First-principles data

formula & symmetry & method & result \\
\hline
CeLaTl2S4 & P2/m & r²SCAN+rVV10 & mean Bader atomic volume of thallium 31.2 Å^3; mean Bader atomic volume of lanthanum 21.2 Å^3; mean Bader atomic volume of cerium 20.6 Å^3; mean Bader atomic volume of sulfur 30.9 Å^3 \\
YScP & I4/mmm & r²SCAN & bare conduction-electron plasma energy Ep 3.02 eV; lowest bare plasma energy over all polarisations 2.40 eV; ħω of the lowest plasmon 15.93 eV; αs (opaque sample) 57 %; visible transmittance T_vis at a film thickness of 10 nm 44 %; spectral extent of optical hyperbolicity 0.00 eV \\
GaTa5Ge2 & I4/mcm & r²SCAN & shear modulus 126 GPa; elastic modulus 315 GPa; ν 0.25; volumetric mass density 14 g cm⁻³; bulk modulus 211 GPa; universal elastic anisotropy index 0.05 \\
K2Rb2OI2 & I4/mmm & r²SCAN+rVV10 shifted to the HSE06 gap & calculated E_onset − Eg 0.27 eV; photon energy hν at the 10 per micron onset of direct absorption 4.63 eV; direct-transition absorption coefficient α(589 nm) 0.00 per μm; η_max of an ideal 0.5 μm thick solar cell (direct transitions only) 8.3 % \\
AlZn4Sc5 & P4/mmm & r²SCAN & lightness (L*) 77; a* value 2; CIELAB b* (+ yellow, − blue) 3; CIE 1976 a,b chroma 3 \\
PdRh2La4 & I-42d & r²SCAN & ratio of absorption cross-section to particle volume for a small sphere suspended in water at wavelengths of 400 to 700 nm 14 μm²/μm³; ratio of absorption cross-section to particle volume for a small sphere suspended in water at wavelengths of 700 to 1350 nm 5.0 μm²/μm³ \\
C16H15AgN4O3S & P-1 & r²SCAN+rVV10 & elastic modulus c24 2.5 GPa; elastic modulus c25 1.2 GPa; elastic modulus c26 0.5 GPa; elastic modulus c34 -1.0 GPa; elastic modulus c35 -2.8 GPa; elastic modulus c36 2.8 GPa \\
AuTi3H3 & Pm-3n & r²SCAN & Vzz(Ti) -4.79 ×10²¹ V/m²; Ti quadrupolar asymmetry parameter ηQ 0.00; magnitude of e²qQ/h at the Ti site 28.6 MHz; maximum titanium nuclear quadrupole resonance (NQR) frequency 6.13 MHz; Vzz(Au) 0.00 ×10²¹ V/m²; Vzz(H) 0.33 ×10²¹ V/m² \\
ScY3Na4S8 & R-3m & r²SCAN shifted to the HSE06 gap & photon energy hν at the 1 per micron onset of direct absorption 3.62 eV; calculated E_onset − Eg 0.56 eV; photon energy hν at the 10 per micron onset of direct absorption 3.99 eV; direct-transition absorption coefficient α(589 nm) 0.00 per μm; η_max of an ideal 0.5 μm thick solar cell (direct transitions only) 1.2 % \\
CuFrCl3 & C2/c & r²SCAN+rVV10 & total magnetic moment per atom 0.0 Bohr magnetons per atom \\
Cr8FeZn3Se16 & R3m & r²SCAN & fully spin-polarised energy range at the top of the valence band 0.41 eV; opposite-spin conduction band edge above the CBM 0.09 eV \\
AuNi4Ti & F-43m & r²SCAN & shortest Ni–Ni bond length 2.35 Å; minimum nickel–gold bond distance d_min 2.76 Å; minimum titanium–nickel bond distance d_min 2.76 Å \\